First-principles data

* atomic H adsorbed on Al/Ni-terminated NiAl(110) precovered with 3.7 (Cp) per nm², simulation cell of 1.64 nm² in the surface plane: rev-vdW-DF2 q$_{ads}$ (Bader) -0.44 e, adsorption-induced work function change -0.02 eV, highest-frequency harmonic mode of the adsorbate 1098 cm⁻¹
* alpha-Al2O3 in R-3c, Ni on Al's site, charge +1: r²SCAN smallest eigenvalue of the on-site force-constant matrix of Ni 34.2 eV/Å², middle eigenvalue of the on-site force-constant matrix of Ni 36.1 eV/Å², on-site force constant of Ni along the stiffest direction 36.1 eV/Å²
* am-InGaZnO$_4$, O atom (bonded to 1 In, 1 Ga and 2 Zn at 1.87 to 2.12 Å), pristine, quenched model 6: HSE06 on r2SCAN geometries (remark: such values missed their lab check; a learned potential made the glass) ¹⁷O NMR quadrupolar coupling parameter C_Q 3.68 MHz
* O vacancy near the amorphous Al$_2$O$_3$/amorphous InGaZnO$_4$ interface, layer: amorphous Al$_2$O$_3$, distance from interface 1: 0.6 Å, bonded atoms: 3 Al: HISS (remark: one site in one model; one charge is only metastable; not converged with the cell's size; a lower structure may be missing; the same calculation in HSE06 missed its lab check) +2/0 trap level above the valence band edge of amorphous InGaZnO$_4$ 5.06 eV
* gaseous TaMeCl3, name: trichloro(methyl)tantalum: r2SCAN-D4//ωB97X-D3(BJ) (remark: not checked against measurements) vertical ionization energy 7.15 eV, adiabatic ionization energy (AIE) 6.67 eV, vertical electron affinity EA_v 1.08 eV
* interstitial O in amorphous In-Ga-Zn-O with an In:Ga:Zn atomic ratio of 1:3:6, mean over sites, Fermi level at the conduction band minimum, against ½O$_2$: HSE (remark: a learned potential made the glass; not checked against measurements, and a related check on crystals missed) energy of formation for charge state 0 0.96 eV, energy of formation for charge state -2 -1.40 eV
* one Mn atom on free-standing pristine graphene, at 6% biaxial tension: HSE06+rVV10 on r2SCAN+rVV10 geometries (remark: the same calculation in r2SCAN+rVV10 missed its lab check) E$_{sheet}$ + E$_{free}$ atom − E$_{sheet}$+atom at the most stable site 0.54 eV, E$_{TS}$ − E$_{free}$ atom for penetration through the sheet 2.90 eV
* Ga3≡N• dangling bond near the Si$_3$N$_4$/polar GaN interfaces, 0.9 Å into the GaN from interface 2, the N face, (000-1), of GaN against Si3N4, total charge 0, reaction: N-H → bare N + H on a nearby anion: HISS + transition-state theory with a kT/h prefactor (remark: one path at one site in one model; not checked against measurements) log₁₀ of the forward reaction rate (s⁻¹) including zero-point energy at 125 °C 6.9, log₁₀ of the forward reaction rate (s⁻¹) including zero-point energy at 400 °C 9.6, log10(k$_{rev}$/s⁻¹) with zero-point energy correction at 125 °C 8.8, log10(k$_{rev}$/s⁻¹) with zero-point energy correction at 400 °C 10.7
* zinc blende gallium arsenide, Mo at an interstitial site, electrically neutral, 1x10^20 defects/cc: HSE06 (partly with r2SCAN force constants) + T-matrix and Boltzmann transport (remark: the same calculation in r2SCAN missed its lab check; from a small supercell, whose images affect the defect strongly) mean phonon relaxation rate due to defect scattering at 0.5 THz 0.048 ns⁻¹, mean phonon relaxation rate due to defect scattering at 1 THz 1.1 ns⁻¹, mean phonon relaxation rate due to defect scattering at 1.5 THz 13 ns⁻¹, mean phonon relaxation rate due to defect scattering at 2 THz 120 ns⁻¹, mean phonon relaxation rate due to defect scattering at 3 THz 100 ns⁻¹, mean phonon relaxation rate due to defect scattering at 4 THz 130 ns⁻¹
* amorphous In-Ga-Zn-O (In:Ga:Zn = 1:1:2), O atom (neighbours Ga at 1.81 Å (which has 3 O), Zn at 1.99 Å (4 O), Zn at 2.11 Å (4 O), In at 2.30 Å (6 O); 3.06 Å from the defect) at an O vacancy (charge +1; the missing O was bonded to 1 In and 2 Ga; nearest metals Ga at 1.8 Å, Ga at 1.8 Å, In at 2.3 Å, Zn at 3.1 Å and Ga at 3.4 Å): LAK on r2SCAN geometries (remark: not checked against measurements; a learned potential made the glass; this form is never the stable one in HSE06) isotropic component of the ¹⁷O hyperfine tensor -26.8 MHz, smallest-magnitude principal component of the oxygen-17 hyperfine interaction -17.5 MHz, oxygen-17 principal hyperfine parameter A of intermediate magnitude -17.9 MHz, principal value of A(¹⁷O) with the largest magnitude -45.0 MHz
* O-terminated TiN(111) (1 ML of O on the sites of the next N layer, with H on one third of the O atoms), surface Ti atom (bonded to 3 O, and to 2 Cl of the adsorbate; 1.0 Å above the adsorbate-free surface's top heavy atom) beside reacted Cl2 (split into 2 × Cl (on Ti)), surface concentration Γ = 1.08 nm⁻²: r2SCAN ΔSCF on r2SCAN+rVV10 geometries (remark: its lab check passed, but had no case like this; an idealized termination; its calibration, in a metal, may not carry over; other products may be lower) Ti 2p3/2 core-electron binding energy (CEBE) from E$_F$ on a scale anchored to one measured line 456.06 eV
* ε1-copper germanide in Pmmn, a < c < b: r2SCAN + Boltzmann transport with electron-phonon scattering (remark: this method missed its lab check) phonon-limited electrical resistivity along a at 295 K 6.16 micro-ohm cm, ρ$_{ph}$ along the b axis at 295 K 7.48 micro-ohm cm, ρ$_{ph}$ along the c axis at 295 K 9.21 micro-ohm cm, phonon-limited electrical resistivity at 295 K from the direction-averaged conductivity 7.41 micro-ohm cm, carrier mean free path of the electrons at 295 K, as the ρλ product over the electron-phonon resistivity 12.8 nm
* amorphous SiO$_2$ (low density), one He atom: PBE0-D3(BJ) on r2SCAN+rVV10 geometries (remark: not checked against measurements; the glass is a bond-switching model; in some cells what the saddle joins is unconfirmed, or the top is approximate, as no saddle converged) overall permeation barrier along the optimal minimum-energy path (MEP) through the glass, referenced to the isolated gas species (5-cell median) -0.02 eV, median diffusion activation energy E$_D$ (5 cells, maximum along the most favourable pathway through the glass, measured from the most stable site) 0.03 eV
* reaction Ru(EtCp)2* → Ru(EtCp)* + (EtCp)* on Ru(0001) precovered with 7.5 O per nm², simulation cell of 1.59 nm² in the surface plane: RPBE//rev-vdW-DF2 (remark: the clean surface's value is doubtful; DFT didn't follow the whole path) change in transition-state energy from the clean surface, with both energies relative to the gas -0.10 eV
* amorphous In-Ga-Zn oxide (In:Ga:Zn = 4:2:3), O atom (bonded to 3 In and 1 Zn; 2.92 Å from the defect) at interstitial H (charge -1; as a hydroxyl; nearest metals In at 2.3 Å, In at 2.5 Å, Zn at 2.5 Å, In at 2.6 Å and In at 2.8 Å): HSE06 on r2SCAN geometries (remark: such values missed their lab check; a learned potential made the glass; metals trap two of the electrons, and in HSE06 such forms are almost never as stable as charge +1) ¹⁷O NMR quadrupolar coupling parameter C_Q 1.93 MHz
* rhombohedral antimony telluride in R-3m, Si substitutional on Te, 3a site, 6-fold coordinated by Sb, average neighbour distance 3.17 Å, at the chemical potentials giving the lowest formation energy, μ_Si = -0.02 eV and μ_Te = -0.22 eV referenced to the elements: r2SCAN+rVV10 with HSE06 band edges + a hydrogenic model with r2SCAN's band mass (remark: an unsure finite-size correction; not checked against measurements) defect formation energy of the 0 charge state for E$_F$ at the valence band edge 1.55 eV, defect formation energy of the -1 charge state for E$_F$ at the valence band edge 1.55 eV
* gas-phase reaction InBr3(py) → InBr3 + pyridine, py: pyridine: a collision-limit estimate on ωB97M-V//PBE0-D3(BJ) (remark: not checked against measurements) log10 of the upper limit to the high-pressure-limit rate constant (s⁻¹) at 200 °C 3.9, log10 of the upper limit to the high-pressure-limit rate constant (s⁻¹) at 300 °C 6.4, log10 of the upper limit to the high-pressure-limit rate constant (s⁻¹) at 400 °C 8.1
* gaseous tris(dimethylamido)aluminium dimer ([Al(NMe2)3]2), Al atom (bonded to 4 N; one of 2 alike), free gas-phase molecule: r2SCAN on r2SCAN+rVV10 geometries initial-state Bader charge of Al (no core hole) 2.40 e, Al Bader charge (core-hole state, incl. hole charge) 2.71 e, max–min spread in initial-state Al 2p3/2 chemical shifts among like atoms 0.20 eV
* gaseous Mo(C2H4)(CO)4, name: tetracarbonyl(ethylene)molybdenum: ωB97M-V//ωB97X-D3(BJ) (remark: not checked against measurements) vertical ionization energy 7.76 eV, vertical electron affinity EA_v 0.98 eV, adiabatic electron affinity (AEA) 1.45 eV, anion vertical electron detachment energy (VEDE) 1.96 eV
* wet-chemical oxidation of the Si-H bond in a Si(GeH$_3$)$_2$(OH)-H cluster representing SiGe by aqueous HO$_2$⁻, microsolvated by 3 additional H2O, c(etchant) = 1 mol/L, oxidation in multiple steps: PBE0-D3(BJ)/SMD//B3LYP-D4 (remark: this method missed its lab check; the change with temperature is unreliable) log10 of the pseudo-first-order Eyring rate constant per bond in s⁻¹ at 80 °C and 1 mol/L etchant 4.3
* gaseous MoO2(CH3)Cl: ωB97X-D3(BJ) μ 2.48 D
* am-Ga$_2$O$_3$, interstitial H (charge 0; as unbonded H; nearest metals Ga at 2.4 Å, Ga at 2.7 Å, Ga at 2.8 Å, Ga at 2.9 Å and Ga at 3.0 Å): r²SCAN (remark: not checked against measurements; a learned potential made the glass; this form is never the stable one in HSE06) rms EPR linewidth ΔB$_{rms}$ (whole pattern, In, Ga and H hyperfine structure) 24.1 mT, square root of the second central moment of the full EPR spectrum due to In, Ga and H hyperfine interactions without the nucleus contributing most 2.6 mT, effective fraction of the ~180-atom cell over which the spin is delocalised (participation ratio) 0.015
* orthorhombic AlZr in Cmcm, exchange of a host Zr atom with a neighboring Zr vacancy, d = 3.37 Å, Δ(x, y, z) = (1, 0, 0) in fractional coordinates: GGA-PBEsol (remark: not checked against measurements) activation barrier for the jump 2.36 eV
* gas-phase dissociative electron attachment e⁻ + PtMe(cod) → Pt(cod)⁻ + CH3, cod: 1,5-cyclooctadiene: r2SCAN-D4//ωB97X-D3(BJ) (remark: not checked against measurements) thermochemical reaction threshold ΔE(0 K) 1.95 eV
* Ru(PF$_3$)* ⟶ Ru* + PF$_3$* dissociation on the Al-terminated (100) facet of RuAl: harmonic transition-state theory on rev-vdW-DF2 (remark: this method missed its lab check on barriers; an adsorbate has partly split) common logarithm of the rate constant of the back reaction in s⁻¹ per site, at 300 °C and unit coverages 0.3
* single Ir atom on free-standing graphene with a single C vacancy (biaxial tension, 6%): RPBE on r2SCAN+rVV10 geometries (remark: not checked against measurements; leaving the opening costs more) penetration barrier through the sheet from the landing site 1.23 eV
* 4H-silicon carbide, interstitial Si, 4H polytype, charge -1, spin 1/2, about C1 symmetry, nucleus: C with 4 Si at 1.79 to 1.94 Å, 1.85 Å from the atom with the most spin: PBEsol on HSE06 geometries (remark: this charge is never the stable one) ¹³C isotropic hyperfine parameter a$_{iso}$ 17.2 MHz, anisotropic ¹³C HFC A$_{aniso}$ (A∥ = A$_{iso}$ + 2A_aniso) 3.12 MHz, Voronoi spin population of the atom 0.033 electrons
* amorphous In-Ga-Zn oxide (In:Ga:Zn = 1:3:2), Ga atom (neighbours O at 1.82, 1.92 and 1.95 Å; H at 1.95 Å; nearest metal Zn at 2.70 Å; 1.69 Å from the defect) with the most spin in its sphere at an O vacancy holding one H (charge 0; as H on metal; the missing O was bonded to 2 Ga and 1 Zn; nearest metals Ga at 1.7 Å, Zn at 1.9 Å, Ga at 1.9 Å, Ga at 2.9 Å and Zn at 3.5 Å): LAK on r2SCAN geometries (remark: not checked against measurements; a learned potential made the glass; the isotropic part lacks core polarization; this form is never the stable one in HSE06) isotropic hyperfine parameter for ⁶⁹Ga 2332 MHz, ⁶⁹Ga hyperfine tensor eigenvalue closest to zero 2259 MHz, intermediate-magnitude principal component of the gallium-69 hyperfine interaction 2264 MHz, principal ⁶⁹Ga hyperfine coupling constant of largest magnitude 2474 MHz
* an antiparallel bilayer of ZrS2 on GaSe in AbbA BaC stacking, sites lettered from the bottom, anions in capitals, strained to a common lattice: HSE06 on r2SCAN+rVV10 geometries (remark: not checked against measurements) calculated energy gap 1.27 eV
* isolated neutral Co–Re atom pair, lowest state found, referenced to the free atoms: scalar-relativistic MP2 (remark: not checked against measurements; lacks spin-orbit coupling, which matters here; less sure, as one determinant describes the pair poorly; far from CCSD(T), as second order isn't enough) V(r = 1.6 Å) 1.000 eV
* bare Mo(110), N atom (bonded to C and N, and to Mo of the surface) of intact adsorbed 1,2,4-triazole, coverage 0.89 per nm²: r2SCAN ΔSCF on r2SCAN+rVV10 geometries (remark: not checked against measurements) core-level N 1s binding-energy shift (relative to N bonded to C and N in gaseous triazole, after adding the adsorbate-free surface's work function) -2.45 eV, initial-state part of the N 1s shift (relative to N bonded to C and N in gaseous triazole, after adding the adsorbate-free surface's work function) 1.10 eV, final-state (screening) part of the N 1s shift (relative to N bonded to C and N in gaseous triazole, after adding the adsorbate-free surface's work function) -3.55 eV
* the gas-phase dissociation SeH(tBu) → SeH + tBu: CCSD(T)//ωB97X-D3(BJ) (remark: not checked against measurements) ΔE$_{diss}$(0 K) 2.58 eV